Computed values

Task: estimate the PBEsol result for PtCu₆In (space group P6̄m2) (under an applied pressure of 5 GPa).
Answer: density of states within about 0.2 eV of the Fermi energy 0.335 states/eV per atom

Q: What does r2SCAN give for Hf₄WCN₄ (space group I4mm)?
A: The cell volume per atom is 11.4 Å3/atom.

Task: estimate the SevenNet-l3i5 (machine-learned potential) result for Au2GaSb2 (space group Cmc21) (remark: without LO-TO splitting).
Answer: highest Γ-point phonon frequency 167 cm⁻¹

Task: estimate the PBEsol+D3(BJ) result for Cu₃Ge (tricopper germanide) (space group Pm3̄m) (+1.5% shear, axes [001] and [110]).
Answer: calculated band-gap energy 0.00 eV